Computed values

Calculations on SiH4 adsorbed on Rh(111) precovered with 6.0 Cl per nm² (1.01 nm² cell) with rev-vdW-DF2 (remark: this method missed its lab check on clean surfaces; a pose with a barely broken bond is lower; an adsorbed state may be short-lived; it may split as it lands) yield an adsorption energy, with more negative values meaning stronger binding of -1.40 eV. With HSE06-D3//r2SCAN+rVV10, we obtain for H$_2$O$_2$ adsorbate on Si–CH$_3$-functionalized α-cristobalite SiO$_2$(101) (Si–CH$_3$: 4.9 nm⁻²) (coverage 0.61 per nm², intact) (remark: not checked against measurements) an E$_{ad}$ (negative values indicate attraction to the surface) of -0.39 eV. With rev-vdW-DF2//r2SCAN+rVV10, we obtain for SiMe3(OEt) adsorbed on hydroxylated monoclinic ZrO2(-111), with 4.5 bridging OH per nm² (coverage 0.75 per nm², intact) (remark: not checked against measurements; a bond of the surface opens) an E$_{ad}$ (negative values indicate attraction to the surface) of -0.82 eV. Calculations on adsorbed OH on clean CoSi$_2$(111) with a Si–Co–Si triple layer as the outermost layer (coverage 0.91 per nm², intact) with rev-vdW-DF2 (remark: not checked against measurements) yield an E$_{ad}$ (negative values indicate attraction to the surface) of -3.86 eV. Calculations on Zr(NEtMe)4 adsorbed on Si(100)-(2×1), with one Cl on each dimer atom (coverage 0.42 per nm², intact) with r2SCAN+rVV10 (remark: not checked against measurements; the gap nearly closes, so it's sensitive to the cell and method) yield an E$_{ad}$ (negative values indicate attraction to the surface) of -0.68 eV. With RPA@PBEsol//r2SCAN+rVV10, we obtain for pyridine adsorbed on hydroxylated monoclinic HfO2(-111), with 2.3 terminal OH, 2.3 bridging OH and 2.3 H2O per nm² (coverage 0.76 per nm², intact) (remark: not checked against measurements) an E$_{ad}$ (negative values indicate attraction to the surface) of -1.10 eV. Calculations on SiMe3(NHSiMe3) adsorbed on bare RuO2(110) (coverage 0.85 per nm², intact) with r2SCAN+rVV10 (remark: this method missed its lab check; the slab's magnetism is unchecked; the slab's magnetism is probably much exaggerated) yield an E$_{ad}$ (negative values indicate attraction to the surface) of -2.36 eV. Calculations on the BF$_3$ adsorbate on Mo(111) with RPBE//rev-vdW-DF2 (remark: the same calculation in rev-vdW-DF2 missed its lab check) yield an adsorption energy, with more negative values meaning stronger binding of -0.52 eV and a formation energy relative to HF(g), BH$_3$(g) and H$_2$(g) of -4.32 eV. Calculations on SiMeCl3 adsorbed on bare TiN(100) (coverage 0.86 per nm², intact) with r2SCAN+rVV10 (remark: this method missed its lab check; at best metastable, as a reacted form is lower in r2SCAN+rVV10) yield an E$_{ad}$ (negative values indicate attraction to the surface) of -1.78 eV. With optB88-vdW//rev-vdW-DF2, we obtain for the AlH$_3$ adsorbate on Co(0001) (remark: the same calculation in rev-vdW-DF2 missed its lab check; some starts fell apart, so it may be short-lived) an adsorption energy, with more negative values meaning stronger binding of -2.25 eV and a reaction energy for formation from Al(s) and H$_2$(g) of -1.04 eV. Calculations on SiH3(NMe2) adsorbed on bare anatase TiO2(101) (coverage 0.86 per nm², intact) with RPA+rSE@PBEsol//r2SCAN+rVV10 (remark: not checked against measurements) yield an E$_{ad}$ (negative values indicate attraction to the surface) of -1.40 eV. With HSE06-D3//r2SCAN+rVV10, we obtain for NH2 adsorbed on bare bixbyite Y2O3(111) (coverage 0.52 per nm², intact) (remark: not checked against measurements) an E$_{ad}$ (negative values indicate attraction to the surface) of -0.97 eV. Calculations on SiH$_2$Cl$_2$ on Si-terminated C54 TiSi$_2$(111) with 8.8 preadsorbed Si atoms per nm² (1.36 nm² cell) with rev-vdW-DF2 (remark: this method missed its lab check on clean surfaces) yield an adsorption energy, with more negative values meaning stronger binding of -0.36 eV. Calculations on AlMe3 adsorbed on amorphous Si3N4 with 4.3 NH2 and 4.3 NH per nm² (coverage 0.86 per nm², intact) with r2SCAN+rVV10 (remark: not checked against measurements; one small patch, and a learned potential made the glass; counts from the monomer, though the vapour can be largely dimers; the surface is metastable, as it has a lower form) yield an E$_{ad}$ (negative values indicate attraction to the surface) of -1.65 eV. Calculations on Zr(NEtMe)4 adsorbed on bare W(110) (coverage 0.67 per nm², intact) with vdW-DF2 (remark: the same calculation in r2SCAN+rVV10 missed its lab check) yield an E$_{ad}$ (negative values indicate attraction to the surface) of -1.71 eV. Calculations on clean alpha-phase Al$_2$O$_3$(0001) substrate after MoCl$_5$ adsorption (coverage 0.73 per nm², intact) with ωB97M-V//r2SCAN+rVV10 (remark: not checked against measurements; partly dissociated, with a bond stretched by over 18%; at best metastable, as a reacted form is lower in r2SCAN+rVV10; a bond of the surface opens) yield an E$_{ad}$ (negative values indicate attraction to the surface) of -3.20 eV.